With DFT (r2SCAN), we obtain for Gd1 H8 Mg2 Mn1 (No. 164) a nearest-neighbour Mn–H distance of 1.61 Å, a nearest-neighbour Mg–H distance of 1.97 Å and a nearest-neighbour Gd–H distance of 2.36 Å. Calculations on Ti2Rh2Zn (Immm) with DFT (r2SCAN) yield a nearest-neighbour Ti–Rh distance of 2.50 Å and a nearest-neighbour Rh–Zn distance of 2.54 Å. With DFT (r2SCAN), we obtain for Cs3 O10 P1 U2 (No. 15) a nearest-neighbour P–O distance of 1.54 Å, a nearest-neighbour U–O distance of 1.85 Å and a nearest-neighbour Cs–O distance of 3.00 Å. With DFT (r2SCAN), we obtain for Fe1 Ni8 (No. 139) a nearest-neighbour Fe–Ni distance of 2.46 Å and a Ni–Ni nearest-neighbor distance of 2.46 Å. With r2SCAN+rVV10, we obtain for Cl6 In1 Na1 Rb2 (No. 225) a nearest-neighbour In–Cl distance of 2.50 Å, a nearest-neighbour Na–Cl distance of 2.67 Å and a nearest-neighbour Rb–Cl distance of 3.66 Å. Calculations on Ga2 In1 Pd2 Sr1 (No. 164) with DFT (r2SCAN) yield a nearest-neighbour Pd–Ga distance of 2.58 Å, a nearest-neighbour Pd–In distance of 2.81 Å and a nearest-neighbour Sr–Ga distance of 3.33 Å. Calculations on Ti1 V1 (No. 6) with DFT (r2SCAN) yield a nearest-neighbour Ti–V distance of 2.62 Å and a V–V nearest-neighbor distance of 2.65 Å. Calculations on Ga3 Rb1 S5 (No. 14) with r2SCAN+rVV10 yield a nearest-neighbour Ga–S distance of 2.22 Å and a nearest-neighbour Rb–S distance of 3.38 Å. With r2SCAN+rVV10, we obtain for Ca3InP (C2/m) a nearest-neighbour Ca–P distance of 2.77 Å and an In–In nearest-neighbor distance of 2.95 Å. Calculations on G-phase Mg6Ni16Si7 with DFT (r2SCAN) yield a nearest-neighbour Ni–Si distance of 2.29 Å and a nearest-neighbour Mg–Ni distance of 2.70 Å. With DFT (r2SCAN), we obtain for P1 S3 Sc4 (No. 139) a nearest-neighbour Sc–P distance of 2.54 Å and a nearest-neighbour Sc–S distance of 2.62 Å. Calculations on F8 Mn2 Pb1 (No. 121) with r2SCAN+U yield a nearest-neighbour Mn–F distance of 1.83 Å and a nearest-neighbour Pb–F distance of 2.44 Å. With DFT (r2SCAN), we obtain for Ca1 Cu1 Ni4 (No. 216) a Ni–Ni nearest-neighbor distance of 2.39 Å, a nearest-neighbour Ni–Cu distance of 2.82 Å and a nearest-neighbour Ca–Ni distance of 2.83 Å. With DFT (r2SCAN), we obtain for Nb1 Rh1 Ta6 (No. 38) a nearest-neighbour Ta–Rh distance of 2.79 Å, a nearest-neighbour Ta–Nb distance of 2.81 Å and a Ta–Ta nearest-neighbor distance of 2.83 Å. Calculations on Au1 Cl2 I1 (No. 62) with r2SCAN+rVV10 yield a nearest-neighbour Au–Cl distance of 2.30 Å and a nearest-neighbour Au–I distance of 2.67 Å. Calculations on P1 Pd1 Se2 Y4 (No. 10) with DFT (r2SCAN) yield a nearest-neighbour Y–P distance of 2.80 Å, a nearest-neighbour Y–Pd distance of 2.83 Å and a nearest-neighbour Y–Se distance of 2.92 Å.